First-principles data

## NaScAg2Cl6 [R3], at 6 GPa
GW (G0W0@HSE06) results
calculated direct gap Eg,dir: 5.919 eV

## cuprous nitride [Pm-3m, cubic]
M06 results
calculated direct gap Eg,dir: 2.593 eV
observed: Cu3N (Pm-3m): smallest direct gap 1.79 eV (direct Tauc gap, N-rich film sputtered in pure N2 at 3.5 Pa, surface oxidised, transmission)

## Sc2Ba2O5 [Pbam, orthorhombic], pressurized to 6 GPa
DFT-HSE06 results
calculated direct gap Eg,dir: 4.454 eV
median optical transition energy: 10.46 eV

## PtMg2O4 [Cmmm, orthorhombic]
DFT-HSE06 results
calculated direct gap Eg,dir: 3.772 eV
directionally averaged hole effective mass (harmonic mean): 1.565 m₀